DFT results

double perovskite Sr₂ScNbO₆ (010) surface (space group P2₁/c, #14), 5.7 Å thin film
functional: HSE03
electron affinity: 1.37 eV

EuZnAl₃ (space group F222, #22)
functional: GGA-PBEsol
volume: 19.7 Å³/atom

BaLaNO (100) surface (space group Pca2₁, #29), 11.1 Å thin film
functional: HSE
calculated smallest direct gap: 1.398 eV

B1 NaH (001) surface, 7.2 Å thin film
functional: GGA-PBEsol
electron affinity: 0.94 eV

Ni₃Ge₂ (0001) surface (space group R3̄m, #166), 12.2 Å thin film
functional: r²SCAN
mean distance to the nearest neighbour: 2.380 Å
distance between the film's outermost nuclei: 10.62 Å
shortest distance between two atoms: 2.331 Å

Ta₃VN₄ (space group P6̄m2, #187), neutral Ta vacancy defect (Va_Ta) (site 2 of 2), 32-atom supercell, elemental reference states
functional: SCAN+rVV10
remark: doubtful: it includes the strain energy of another functional's geometry
formation energy: 4.02 eV

Sc₃Au₂Cu (110) surface (space group P4/mmm, #123), 7.0 Å thin film
functional: r²SCAN
mean distance to the nearest neighbour: 2.796 Å
distance between the film's outermost nuclei: 4.807 Å
shortest distance between two atoms: 2.640 Å

ordered Ag₂CdGeSe₀.₅S₀.₅Te₃ (space group Pm, #6)
functional: PET-OMat-S (machine-learned potential)
formation energy: -0.20 eV/atom

TaCuAl₆ (space group P4/mmm, #123), Zn on the Cu site (ZnCu), 1/4 substitution
functional: GGA-PBEsol
substitution energy: 0.36 eV

Sc5Si2Te2 (space group Cmce), (110) surface, 12.9 Å film
functional: vdW-DF3-opt1
work function: 4.02 eV

CaSiN₂ (space group I4̄2d, #122)
functional: vdW-DF3-opt1
calculated smallest direct gap: 4.124 eV
measured: CaSiN2 (orthorhombic, Pbca): optical gap 4.16 eV (powder, diffuse reflection spectrum)

Hf4ZrC5 (space group I4/m), (110) surface, 15.5 Å film
functional: HISS
remark: doubtful: it includes the strain energy of another functional's geometry
surface energy: 2.95 J/m2

Y₂RuCoSi₂ (space group P4̄m2, #115), neutral Co on the Y site (CoY), 24 atoms per supercell
functional: GGA-PBEsol
remark: doubtful
net spin moment of the cell: 1.27 μB
largest spin moment on one atom: 1.503 μB

Mo₄Rh₅Zn (101) surface (space group P4/mmm, #123), 5.4 Å thin film
functional: MACE-MPA-0 (machine-learned potential)
surface energy: 2.32 J/m2

Ca₂IrO₄ (space group Cmmm, #65), neutral Ir on the Ca site (IrCa), 28 atoms per supercell
functional: DFT-LDA
density of states within about 0.4 eV of the Fermi level: 0.394 states/eV per atom

Y₄CNS₂ (space group P2/m, #10)
functional: HSE
density of states within about 0.4 eV of the Fermi level: 0.203 states/eV per atom